{"formula": "As2 Cu1 F2 Ga1 La4", "sg": "C2/m", "xc": "r2SCAN", "formation energy [eV per atom]": -2.07}
{"formula": "Li1 Se2 Si1", "sg": "P2/c", "xc": "r2SCAN+rVV10", "formation energy [eV per atom]": -0.84}
{"formula": "Ca7Cu16NiO32", "sg": "P2", "xc": "HSEsol", "formation energy [eV per atom]": -1.23}
{"formula": "SrNiSi4O10", "sg": "P4/ncc", "xc": "HSE06", "formation energy [eV per atom]": -2.78}